Within r²SCAN on r²SCAN+rVV10 geometries, a Br atom (in Br3Ti; bonded to Ti, and to Ru of the surface) of reacted TiBr4 (split into Br3Ti (on O and Ru) and Br (on Ru)) on O(2×2)/Ru(0001) surface with hcp-site O at 1/4 ML coverage (0.99 nm⁻² coverage) (remark: other products may be lower) is found to have a Bader charge of Br (ground state) of -0.45 e, a Bader charge of Br (with the core hole, counting its charge) of 0.04 e and an adsorbate's gain of Bader electrons with the core hole (which overstates the charge transfer) of 0.64.
Sr/Nb co-substituted Pca2₁ HfO2 (Sr on 3.12% of cation sites, Nb on 6.25% of cation sites) (fully relaxed at zero stress, one Hf29Nb2SrO64 special quasirandom structure, uniform switching path that exchanges the polar and spacer layers) was studied in r²SCAN+rVV10 (remark: this method missed its lab check; another path to the same state is lower; real films switch at far lower fields), where its intrinsic coercive field from the path's steepest slope (forward) equals 14.7 MV/cm and its intrinsic coercive field from the path's steepest slope (backward) equals 13.3 MV/cm.
the reaction HCOOH* → HCO* + OH* on Ir(111) precovered with 1.9 (MeCp) per nm² (supercell area of 1.61 nm²) was studied in rev-vdW-DF2 (remark: this method missed its lab check on clean surfaces' barriers; any barrier to entering the layer is left out), where its energy of the transition state relative to the gas-phase reactant equals -0.30 eV.
a vacuum-separated Hf0.5Zr0.5O2 (001) slab containing 6 cation layers and constructed from the monoclinic structure (space group P21/c) (Hf and Zr in alternate planes, 2×1 cell, bare, doped with 1 Si for Hf per 53 Å² cell, dopants in the outermost cation layer at the face with the lower vacuum level before doping) was studied in LDA on r²SCAN+rVV10 geometries (remark: the same calculation in r2SCAN+rVV10 missed its lab check; includes a lasting rearrangement of the host), where its segregation energy from the film's middle (negative if favorable) equals -1.816 eV per Si.
the transition state of the gas-phase ligand exchange SiH2I2 + Al(N(CH3)2)3 → SiH2IN(CH3)2 + Al(N(CH3)2)2I (S = 0 pathway) was studied in ωB97X-D3(BJ), where its Al-I distance (forming bond) equals 2.91 Å and its Al-I Mayer bond order (forming bond) equals 0.33.
Within r²SCAN ΔSCF, a nearest-neighbor Ta(Zr)–N(O) pair in monoclinic ZrO2 (P2_1/c) (charge 0, on the O site with 4 Zr at 2.15 to 2.27 Å, atom: N with 1 Ta at 1.98 Å, 3 Zr at 2.18 to 2.29 Å and 1 O at 2.57 Å, part of the defect) (remark: such values missed their lab check) is found to have a core-level N 1s binding-energy shift (relative to N on O's site at charge -1) of 0.54 eV, an initial-state part of the N 1s shift (relative to N on O's site at charge -1) of 0.56 eV and a final-state (screening) part of the N 1s shift (relative to N on O's site at charge -1) of -0.02 eV.
The point defect Ti(i) in rhombohedral Bi2Te3 (R-3m) was studied in DFT-HSE06 (remark: a lower state may be missing; a charge may not be stable; this method missed its lab check on levels), where its zero phonon line (electron capture at charge +3) equals 0.57 eV, its relaxation energy (electron capture at charge +3) equals 0.11 eV, its emission peak if radiative (electron capture at charge +3) equals 0.46 eV and its emission width at 300 K (electron capture at charge +3) equals 0.18 eV.
The ligand transfer F* + In(CH3)3 → CH3* + InF(CH3)2, which hands CH3 to a top Zr atom (originally bonded to 6 F) on β-ZrF4(-111) (1.80 nm² cell) was studied in rev-vdW-DF2//r²SCAN+rVV10 (remark: r2SCAN+rVV10 missed its lab check on barriers; a higher saddle may lie on the way; a ligand has nearly transferred in the adsorbed state; a lower path may exist; the barrier may be largely the molecule's release from another site; the saddle may be that of another motion), where its activation barrier (from the adsorbed state) equals 0.53 eV.
A nearest-neighbor S(As)–Be(Ga) pair in CuAu-I ordered In0.5Ga0.5As (In and Ga in alternate (001) planes (the real alloy is mostly random), charge 0, Cs symmetry, local vibrational mode: the highest of 3) was studied in DFT-r2SCAN, where its share of the mode's kinetic energy (on the defect's Be) equals 0.93, its share of the mode's kinetic energy (on an As 2.33 Å from the defect's Be, the higher in share of 2 such) equals 0.03, its share of the mode's kinetic energy (on an As 2.33 Å from the defect's Be, the lower in share of 2 such) equals 0.03 and its angle of the motion from the c axis (for the defect's Be) equals 90 degrees.
C2H2 on the Al-terminated (10-11) surface of Ni2Al3 was studied in detailed balance with unit sticking on r²SCAN+rVV10//rev-vdW-DF2 (remark: the same calculation in rev-vdW-DF2 missed its lab check on binding energies), where its log10 of the desorption rate constant in s⁻¹ (200 °C) equals -15.5, its log10 of the desorption rate constant in s⁻¹ (300 °C) equals -9.8 and its log10 of the desorption rate constant in s⁻¹ (400 °C) equals -5.8.
Within r²SCAN on HSE06 geometries, a nearest-neighbor Fe(Ga)–As(N) pair in GaN (charge +1, spin 2, about C3v symmetry, nucleus: Ga with 3 N at 1.92 to 1.93 Å and 1 As at 2.32 Å, 3.83 Å from the atom with the most spin, mean of 3 alike) (remark: may be spin-contaminated; the isotropic part lacks core polarization; in a test radical the isotropic part was over 25% off the all-electron value) is found to have an isotropic ⁶⁹Ga hyperfine coupling a of 7.30 MHz and an axial ⁶⁹Ga hyperfine coupling b (A∥ = a + 2b) of 1.39 MHz.
Within PBEsol on r²SCAN+rVV10 geometries, a ferroelectric Pca2_1 ZrO2(001) film sandwiched between N-terminated VN(111) electrodes under short-circuit conditions (abrupt monodomain MFM stack, ferroelectric of 8 cation layers, rs-VN strained to its lattice, P with respect to cubic fluorite) (remark: not checked against measurements; the electrode is strained by up to 5.0%; an electrode reconstructed) is found to have an out-of-plane electric field in the film (negative if it opposes the polarization) of 4.7 MV/cm.
Within TASK, interstitial H near the interface of Si2N2O on Si(001) (0.5 Å into the Si from interface 1, bonded to 1 Si at charge +1, bonded to 1 Si at charge -1) (remark: one site in one model; a metastable level in HSE06; includes a wider rearrangement of the stack; the same calculation in HSE06 missed its lab check) is found to have a transition level above valence band of Si (+1/0) of 0.71 eV.
Interstitial vanadium diffusion in rutile SnO2 (P4_2/mnm) (path: the lowest for long-range travel along one line, charge +4) was studied in DFT-PBEsol (remark: the supercell may bias an open shell's anisotropy; not checked against measurements), where its lowest principal value of the saddle's elastic dipole less the ground state's orientation average (positive if it expands the crystal) equals 3.5 eV, its middle principal value of the saddle's elastic dipole less the ground state's orientation average (positive if it expands the crystal) equals 4.4 eV and its highest principal value of the saddle's elastic dipole less the ground state's orientation average (positive if it expands the crystal) equals 4.4 eV.
t-phase (P42/nmc) Hf0.5Zr0.5O2 with Al and Gd dopants on 3.12% and 3.12% of the cation sites and compensating vacancies on 1.56% of the O sublattice (zero pressure, one Hf15Zr15AlGdO63 SQS) was studied in DFT-PBEsol (remark: not checked against measurements; the tetragonal cell is distorted, and is tetragonal only on average), where its mean optical permittivity equals 5.26.
Within DFT-r2SCAN, the point defect As(Al) in sapphire (Al2O3) (total magnetic moment 0 μB for q = +2 and 1 μB for q = +1) (remark: one charge is never the lowest (negative U); such values missed their lab check) is found to have an emission width at 0 K (electron capture at charge +2) of 0.95 eV and an emission width at 0 K (hole capture at charge +1) of 0.80 eV.
Within r²SCAN+rVV10, the reaction AsH2C(CH3)3(g) → AsHC(CH3)3* + H* (dissociative adsorption) at the two atoms of one dimer (bare As and bare As) on clean InAs(001)(2×4)-β2 (dimer of the uppermost layer, lateral cell area of 2.96 nm²) (remark: the adsorbed state is at another site) is found to have a zero-point correction to the activation barrier (from the adsorbed state) of -0.10 eV and a zero-point correction to the adsorption energy before reaction of 0.01 eV.
The reaction Zn(CH3)2(g) → ZnCH3* + CH3* (dissociative adsorption; ZnCH3 goes to the Sb atom and CH3 to the In atom) at two bonded surface atoms (bare In and bare Sb) on clean InSb (110) (1.80 nm² supercell) was studied in r²SCAN+rVV10, where its length of the new Zn-Sb bond in the product equals 2.52 Å and its length of the new C-In bond in the product equals 2.17 Å.
Within harmonic transition-state theory on RPBE//rev-vdW-DF2, the reaction cyclo[C(CH3)(SiH3)CHCHCHCH]* → (MeCp)* + SiH3* on Si-terminated ZrSi2(021) (axes c < a < b) is found to have a log10 of the backward rate constant in s⁻¹ (300 °C, per site at unit coverages) of -4.6 and a log10 of the reaction probability per collision from the gas (300 °C) of -14.2.
Within PBEsol on r²SCAN geometries, Sn migration by the interstitial mechanism in RuSi (Pm-3m) (remark: not checked against measurements) is found to have a migration barrier (in all three dimensions) of 2.94 eV and a solution energy at the highest saddle (against bulk Sn) of 11.28 eV.
A hydroxyl's O at interstitial H (charge +1) in amorphous multicomponent oxide with In, Ga and Zn cations in a mole ratio of 2:1:2 was studied in LAK ΔSCF on r²SCAN geometries (remark: a learned potential made the glass; some sites aren't minima in HSE06; some sites include a lasting rearrangement of the glass), where its scatter (1σ) of the core-level O 1s binding-energy shift (over 28 sites) equals 0.39 eV.
Within DD-PBE0 on HSE06 geometries, a nearest-neighbor O(N)–Ca(Al) pair in AlN (charge +1, spin 1/2, about C1 symmetry, nucleus: Al with 4 N at 1.86 to 1.91 Å, 1.91 Å from the atom with the most spin) is found to have a quadrupole coupling eQVzz/h of ²⁷Al of 6.88 MHz and a net spin on the atom (in its Voronoi cell) of -0.004 electrons.
Within optB88-vdW on rev-vdW-DF2 geometries, an ordered monolayer of the phosphonic acid C8H19O3P (R-PO(OH)2 → RPO3H* + ½ H2, R = octyl) on pristine Re(0001) (surface density 5.08 molecules per nm², 1 in each cell) (remark: this kind of calculation missed its lab check; such changes were mostly too negative; noisy by about 0.05 eV) is found to have a change in work function on coating of -2.70 eV.
Within LAK on r²SCAN geometries, an O atom (bonded to 3 Ga at 1.86 to 2.00 Å) in Ga2O3 with an amorphous structure (quenched sample no. 7, free of defects) (remark: such values missed their lab check; a learned potential made the glass) is found to have a quadrupole coupling C_Q of ¹⁷O of 5.98 MHz.
hydrogen transfer from cyclo[CHCHCHCHCHCHCHCH]* to the mixed Al–Cu-terminated η2-CuAl(001) surface (axes b < c < a), giving cyclo[CCHCHCHCHCHCHCH]* + H* was studied in harmonic transition-state theory on r²SCAN+rVV10//rev-vdW-DF2 (remark: the same calculation in rev-vdW-DF2 missed its lab check on barriers; a much lower path may exist), where its log10 of the forward rate constant in s⁻¹ (200 °C) equals -6.0, its log10 of the forward rate constant in s⁻¹ (300 °C) equals -2.6, its log10 of the forward rate constant in s⁻¹ (400 °C) equals -0.2, its log10 of the backward rate constant in s⁻¹ (300 °C, per site at unit coverages) equals 4.1 and its log10 of the reaction probability per collision from the gas (300 °C) equals 0.0.
Within ωB97M-V//ωB97X-D3(BJ), the gas-phase reaction Rh(Me-amd)(CO)2 + HF → RhH(Me-amd)F(CO)2 (Me-amd: N,N'-dimethylacetamidinate) is found to have a Eckart tunneling factor at the highest transition state (100 °C) of 2, a Eckart tunneling factor at the highest transition state (200 °C) of 1.5, a Eckart tunneling factor at the highest transition state (300 °C) of 1.3 and a Eckart tunneling factor at the highest transition state (400 °C) of 1.2.
Within ωB97X-D3(BJ), gaseous WH3(O)F is found to have a dipole moment of 1.24 D.
Within PBEsol on r²SCAN geometries, Re on Ta's site in amorphous TaC (mean over sites) (remark: not checked against measurements; a learned potential made the glass; the electronic state varies in some hops; sites were chosen for an easy hop of the host's atom) is found to have a barrier to hop into a neighbouring Ta vacancy of 1.54 eV and an activation energy of the vacancy hop relative to Ta's own (barrier difference less binding) of 0.25 eV.
the reaction Al(acac)Cl2* → AlCl2* + acac* on Al/Cu-terminated θ-CuAl2(101) (acac: acetylacetonate) was studied in r²SCAN+rVV10//rev-vdW-DF2 (remark: this method puts whole depositions too far uphill), where its reaction energy (each species adsorbed separately) equals 0.37 eV.
Within DFT-r2SCAN, the point defect W(Cd) in CdTe (most stable geometry for each charge state) (remark: not checked against measurements) is found to have a relaxation volume (charge 0) of -6.6 Å³, a slope of the formation energy with tensile biaxial strain in the (001) plane (charge 0, minimum over orientations) of -46 meV/%, a slope of the formation energy with tensile biaxial strain in the (001) plane (charge 0, maximum over orientations) of 40 meV/%, a slope of the formation energy with tensile strain under uniaxial stress along [110] (charge 0, minimum over orientations) of -23 meV/% and a slope of the formation energy with tensile strain under uniaxial stress along [110] (charge 0, maximum over orientations) of 20 meV/%.
Within DFT-HSE06, the point defect Rh(Y) in YAl3N4 (Cm) (ordered structure, atoms exchanged with the bulk elements) (remark: a hybrid suits this metal reservoir poorly; not checked against measurements) is found to have a formation energy with Fermi level in mid gap of 4.50 eV, a most stable charge with Fermi level in mid gap of 0.00 e, a formation energy with Fermi level at valence band top (charge +2) of 2.00 eV, a formation energy with Fermi level at valence band top (charge +1) of 2.80 eV, a formation energy with Fermi level at valence band top (charge 0) of 4.50 eV and a formation energy with Fermi level at valence band top (charge -1) of 6.88 eV.
A Zn atom (neighbours O at 1.81, 1.90 and 1.94 Å; nearest metal Zn at 2.70 Å; 2.26 Å from the defect) at interstitial H (charge +1; as a hydroxyl; nearest metals Zn at 2.3 Å, Zn at 2.4 Å, Zn at 2.6 Å, Zn at 2.7 Å and Zn at 2.8 Å) in amorphous InZnO_x (In/Zn = 1/5) was studied in DFT-r2SCAN (remark: not checked against measurements; a learned potential made the glass; includes a lasting rearrangement of the glass; without the cell's charged background, about 0.2 eV higher per unit of positive charge; with the core hole its sign may differ), where its initial-state Zn 1s binding-energy shift (relative to its element's mean in the defect-free film) equals 0.62 eV and its initial-state Zn 1s binding-energy shift (relative to the same atom without the defect) equals 0.81 eV.